Calculated properties

## ordered AgAlS₁.₅Te₀.₅ (C2), -0.8% uniaxial deformation along [001]
evGW0@r²SCAN results
calculated direct band gap: 2.908 eV

## Ba₂Zr₂N₅ (P4/mmm), lattice fixed to that of Ba₂Zr₂O₅
SCAN results
N(E) within ~0.2 eV of EF: 0.801 states/eV per atom

## ScPd₂Sb (P6₃/mmc)
PET-OMat-S (machine-learned potential) results
arithmetic mean of the Voigt and Reuss shear moduli: 30.79 GPa
isotropic Young's modulus in the Voigt–Reuss–Hill (VRH) scheme: 84.70 GPa
E − E(Fm-3m): 14.31 meV/atom
Poisson's ratio (Voigt–Reuss–Hill average): 0.376
longitudinal sound speed in the polycrystalline material: 4.317 km s⁻¹
vt (polycrystal): 1.928 km s⁻¹

## Zr4Ir4Si3Ge (Pm)
WC results
N(E) within ~0.4 eV of EF: 0.543 states/eV per atom

## TaCu₅ (P-62m), +2% uniaxial deformation along [0001]
r²SCAN results
volume: 12.8 A^3/atom

## GaAlSb2 (Pmm2)
SOGGA11 results
remark: doubtful: it includes the strain energy of another functional's geometry
enthalpy of formation: -0.09 eV atom⁻¹

## TiNbPd₄ (C2/m)
GGA-PBEsol results
volume: 15.0 A^3/atom

## YHf₂Al₄ (I4/mmm)
rSCAN results
remark: doubtful: the average over energy may be far from the value at the Fermi level itself, and can even change the other way
N(E) within ~0.2 eV of EF: 0.702 states/eV per atom

## tin ditelluride (SnTe₂) (R-3m), pressure: 2 GPa
vdW-DF2 results
volume: 35.5 A^3/atom

## Sc₄AgCu₂Zn (R-3m)
r²SCAN results
N(E) within ~0.2 eV of EF: 0.668 states/eV per atom
arithmetic mean of the Voigt and Reuss shear moduli: 41.23 GPa
isotropic Young's modulus in the Voigt–Reuss–Hill (VRH) scheme: 107.3 GPa
elastic tensor component C11: 153.8 GPa
elastic tensor component C12: 63.26 GPa
elastic tensor component C13: 54.58 GPa

## ordered PbGe₀.₄Sn₀.₆ (Imm2)
PET-MAD-S 1.6 (machine-learned potential) results
bulk elastic modulus: 40 GPa

## lithium thioantimonate (Li₃SbS₄) (I4/mmm), pressure: 3 GPa
DFT-LDA results
remark: doubtful: the average over energy may be far from the value at the Fermi level itself, and can even change the other way
N(E) within ~0.2 eV of EF: 0.522 states/eV per atom

## ordered Be₃Cd₀.₅Hg₀.₅Te₄ (F-43m)
r²SCAN-L results
calculated direct band gap: 1.411 eV

## In₃GaN₃Sb (P3m1)
rev-vdW-DF2 results
enthalpy of formation: -0.02 eV atom⁻¹

## ZrNH (P4₂/mmc)
HSE results
calculated VBM–CBM gap: 0.00 eV

## C14H14Cl2N2OZn (P-1), at 1 GPa
HSE06+D3(BJ) results
remark: doubtful: the cell isn't fully relaxed
calculated direct band gap: 2.698 eV
hole effective mass (harmonic mean over directions): 1.774 m₀